According to DFT-PBE, Cs2CuAlCl6 [I-42m] has a net magnetic moment μ of 0.0 μ_B/atom.
According to DFT (r2SCAN), palladinite (PdO) has a net magnetic moment μ of 0.0 μ_B/atom.
According to DFT (r2SCAN), MnFeCo₂ [P4/mmm, No. 123] has a net magnetic moment μ of 2.3 μ_B/atom.
At the DFT (r2SCAN) level, Ce₂MgNi₂ [P4/mbm, No. 127] (remark: the magnetic order is undecided) shows a net magnetic moment μ of 0.2 μ_B/atom.
According to DFT (r2SCAN), KH₃CO [P2₁/m, No. 11] has a net magnetic moment μ of 0.0 μ_B/atom.
According to DFT (r2SCAN), Li₇Pt [P6̄m2, No. 187] has a net magnetic moment μ of 0.0 μ_B/atom.
At the r2SCAN+rVV10 level, Sr₃Cu₂Zn₂P₄ [P3̄m1, No. 164] shows a net magnetic moment μ of 0.0 μ_B/atom.
At the DFT (r2SCAN) level, ZnHfO₃ [R3̄, No. 148] shows a net magnetic moment μ of 0.0 μ_B/atom.